Task: estimate the r²SCAN result for Sc3Ir2In3 [P-62m].
Answer: density of states at the Fermi level with spin-orbit coupling 0.59 per eV per atom